Computed values

According to PBEsol, GeCSi3 (Cm) (remark: doubtful: the cell and its end members may not have kept one structure) has a ΔH$_{mix}$ relative to Ge$_{2}$Si$_{3}$ (Cm) and C$_{2}$Si$_{3}$ (Cm) of -12.38 meV atom⁻¹.